Computed values

[DFT-r2SCAN] Li2UW2O10 in P-1: D_calc = 5.84 g/cm³, energy relative to the most stable decomposition products = 10 meV per atom, cohesion energy = 6.14 eV per atom
[r²SCAN+rVV10] WSnO₄ in Pbcn: D_calc = 6.87 g/cm³, energy relative to the most stable decomposition products = 101 meV per atom, cohesion energy = 5.85 eV per atom
[DFT-r2SCAN] AlFeN₂ in I4̄2d: shear modulus μ = 91 GPa, elastic modulus (E) = 235 GPa
[DFT-HSE06] Ta₇Y₃O₂₂ in P312: calculated minimum direct band gap = 5.38 eV, D_calc = 7.46 g/cm³, energy relative to the most stable decomposition products = 16 meV per atom
[r²SCAN+rVV10] Li2H4TeO6 in C2/c, (111) surface: E_surf = 0.6 J m-2
[r²SCAN+U] WNbO₅ in Pnma: max. atomic moment = 0.35 μB, saturation magnetic polarisation J_s = 0.00 T, energy by which FM order is favored over the best competing order = -1 meV per magnetic atom
[DFT-PBEsol] Sn₂Ga₃Ni₄ in I4/mmm: magnetization M = 0.0 μB per atom
[DFT-r2SCAN] ScHoSe in P4/nmm: weighted surface energy of the Wulff shape = 0.61 J m-2, area fraction of the dominant facet family in the Wulff shape = 54 %, flatness of the Wulff construction = 2.25, elongation ratio of the Wulff shape = 1, Wulff shape sphericity Ψ = 0.76, formation energy at a particle size of 5 nm = -1.173 eV per atom